Computed values

Q: What does DFT (PBEsol) give for Mg2Cd3S5 (R-3m) (on the lattice of Mg2Pb3S5)?
A: The lowest optical phonon at the zone centre (negative if imaginary) is -94.40 cm⁻¹.

Q: What does DFT (PBEsol) give for TiAgZn2 (Fm-3m)?
A: The lowest optical phonon at the zone centre (negative if imaginary) is 150.3 cm⁻¹.

Task: estimate the MACE-MPA-0 (machine-learned potential) result for Ti3TaN (Pm-3m).
Answer: lowest optical phonon at the zone centre (negative if imaginary) 97.88 cm⁻¹

Q: What does DFT (r2SCAN) give for InGaAl4P2As4 (Cm) (+2% biaxial strain in the (100) plane)?
A: The lowest optical phonon at the zone centre (negative if imaginary) is 72.54 cm⁻¹, the mean electronic relative permittivity is 8.950 and the long-wavelength refractive index (mean over directions) is 2.992.